Simulation summary

We ran DFT-LDA on triclinic C5H4As2O3Se2 (space group P-1, triclinic) (at 2 GPa) and found that its effective mass of electrons is 1.49 m₀.
We ran r2SCAN+rVV10 on monoclinic gallium dibromide (space group Cm, monoclinic) (remark: doubtful: two programs disagree under rev-vdW-DF2) and found that its effective mass of electrons is 0.73 m₀.
We ran r²SCAN on tetragonal AlNaSiSe4 (space group I-4, tetragonal) (remark: doubtful) and found that its effective mass of electrons is 1.49 m₀.
We ran GGA-PBEsol on rhombohedral HfZn2SiO6 (space group R3, rhombohedral) and found that its effective mass of electrons is 0.36 m₀.
We ran rVV10 on monoclinic GeH3BCl5PSi (space group P21/m, monoclinic) (at 1 GPa) and found that its effective mass of electrons is 1.81 m₀.
When monoclinic C4H4N6O5 (space group P21/c, monoclinic) is calculated with r2SCAN+D3(BJ), the effective mass of electrons is 2.11 m₀.
When YBr3 (space group R-3) is calculated with HLE17 (remark: doubtful), the effective mass of electrons is 3.39 m₀.
We ran AM05 on tetragonal calcium titanate perovskite (+1.5% uniaxial strain along [110], other dimensions held) (remark: doubtful) and found that its effective mass of electrons is 0.75 m₀.
When monoclinic Be3Cd3Se2Te4 (space group Cm, monoclinic) is calculated with r²SCAN, the effective mass of electrons is 0.18 m₀.
We ran GLLB-SC on Cd4HgSTe4 (space group Cm) and found that its effective mass of electrons is 0.06 m₀.
When 10H-SiC (space group P3m1) is calculated with r²SCAN, the effective mass of electrons is 0.47 m₀. In experiments on SiC (α, P63mc), the electron mass is 0.6 m_e (averaged effective mass).
When orthorhombic InMg2NaSe4 (space group Aem2, orthorhombic) is calculated with r²SCAN, the effective mass of electrons is 0.23 m₀.
We ran r2SCAN+D3(BJ) on Kr (space group Fm-3m) (at 1 GPa) and found that its effective mass of electrons is 0.42 m₀. In the lab, Kr (solid, Fm-3m) at ambient pressure shows an electron mass of 0.5 m_e (from Wannier series of methyl iodide impurity, impurity absorption spectra).
When cubic cesium manganese iodide (space group Pm-3m, cubic) is calculated with GGA-PBEsol, the effective mass of electrons is 0.23 m₀.
We ran r²SCAN on In3Al4AsP6 (space group R3m) and found that its effective mass of electrons is 0.37 m₀.
We ran DFT-LDA on monoclinic TlSbF4 (space group C2, monoclinic) and found that its effective mass of electrons is 0.82 m₀.